V6Pd in R-3 was studied in PBE, where its mass density equals 6.99 g/cc, its formation energy with respect to competing phases equals 171 meV/atom, its E_coh per atom equals 5.06 eV per atom and its D(E_F) equals 1.26 per eV per atom.
Ti3Cu in Pm-3m, cubic was studied in r2SCAN, where its B_0 equals 123 GPa.
Within r2SCAN, LiSc3Al2 in P4/nmm, tetragonal is found to have a shear modulus of elasticity of 44 GPa and a Young's modulus of 108 GPa.
Co3OCl4 in I212121, orthorhombic was studied in r²SCAN+U, where its formation energy equals -1.04 eV per atom.
FeOI in Pmmn, orthorhombic was studied in r²SCAN+rVV10, where its magnetic moment per atom equals 0.00 Bohr magnetons per atom.
In the lab, BaFeF4 (Cmc21) shows a density of 4.74 g/cm³. BaFeF4 in Cmc21, orthorhombic was studied in r²SCAN+U, where its mass density equals 4.89 g/cc and its formation energy with respect to competing phases equals -9 meV/atom.
Within r²SCAN+rVV10, CsAgTe2 in P4/nmm, tetragonal is found to have a mass density of 5.82 g/cc, a formation energy with respect to competing phases of 29 meV/atom, an E_coh per atom of 2.82 eV per atom and a D(E_F) of 0.42 per eV per atom.
Mg2CoF6 in P42/mnm, tetragonal was studied in r²SCAN+U, where its average volume per atom equals 11.1 Å³ per atom.
Hf2PtCu in Fm-3m, cubic was studied in r2SCAN, where its mass density equals 14.57 g/cc, its E_coh per atom equals 6.15 eV per atom and its D(E_F) equals 0.94 per eV per atom.
Within r²SCAN+rVV10, BaMgSn2S6 in P1, triclinic is found to have a magnetic moment per atom of 0.00 Bohr magnetons per atom.
Mg4CdS5 in R-3m was studied in HSE06, where its theoretical energy band gap equals 2.96 eV.
CoHfF6 in Fm-3m was studied in r2SCAN, where its formation energy equals -3.37 eV per atom.
FeRu3Sn2 in P-3m1, trigonal was studied in PBE, where its formation energy equals -0.01 eV per atom.
LaNb3O6 in Cm was studied in HSE06, where its Heyd–Scuseria–Ernzerhof (HSE06) energy gap E_g equals 2.17 eV.
Within r2SCAN, Ti3Co4Ge2Si in P3m1, trigonal is found to have a mass density of 6.88 g/cc and an E_coh per atom of 5.10 eV per atom.
Within PBE, Cr3As in Pm-3n, cubic is found to have a formation energy of -0.07 eV per atom.
Within r²SCAN+rVV10, CaAl2As2 in R-3m, rhombohedral is found to have a formation energy of -0.82 eV per atom.
TaBr5 in C2/m was studied in HSE06, where its theoretical energy band gap equals 2.96 eV.
FeAuF6 in R-3, rhombohedral was studied in r²SCAN+U, where its average volume per atom equals 13.4 Å³ per atom.
Cs2K3Zn5As5 in Amm2, orthorhombic was studied in r²SCAN+rVV10, where its mass density equals 4.32 g/cc, its formation energy with respect to competing phases equals 25 meV/atom and its E_coh per atom equals 2.43 eV per atom.
Within PBE linear response, Monte Carlo, LuMn2B2 in I4/mmm, tetragonal (transition: Néel) is found to have an AFM transition temperature T_N from linear-response J_ij of 827 K.
Within r2SCAN, olivine-type Mn2SiSe4 is found to have an average volume per atom of 22.9 Å³ per atom.
Within PBE, LaIrBN in P4/nmm, tetragonal is found to have a formation energy of -1.09 eV per atom.
SrMnSi2O6 in I4/m, tetragonal was studied in r²SCAN+U, where its formation energy equals -2.95 eV per atom.
Within r²SCAN+U+rVV10, MoCl2 in I4/mmm, tetragonal is found to have a maximum on-site magnetic moment of 2.56 μ_B and a J_s of 0.00 T.
GdBiS3 in R3c, rhombohedral was studied in r²SCAN+rVV10 (remark: the magnetic order is undecided), where its magnetic moment per atom equals 0.00 Bohr magnetons per atom.
Within r2SCAN, AuBi2I in R-3m, rhombohedral (ISPIN = 1) is found to have a formation energy of -0.17 eV per atom.
Within PBE, AuTe2I in Pmma, orthorhombic is found to have a formation energy of -0.11 eV per atom.
Within PBE, Tm2Ag5In in I41/amd, tetragonal (ISPIN = 1) is found to have a formation energy of -0.29 eV per atom.
MoCr2Si6 in C222 was studied in r2SCAN, where its mass density equals 5.56 g/cc, its formation energy with respect to competing phases equals 48 meV/atom and its E_coh per atom equals 4.80 eV per atom.
Within r²SCAN+rVV10, Rb2NdScSe4 in R-3m, rhombohedral is found to have an average volume per atom of 30.0 Å³ per atom.
Within r2SCAN, Rb3CrS4 in P-421c is found to have a theoretical direct band gap of 0.29 eV.